Computed values

Task: estimate the rSCAN result for HfTaC2 in R-3m.
Answer: density of states within about 0.2 eV of the Fermi level 0.274 states/eV per atom and mean Fermi velocity 7.800 10⁵ m/s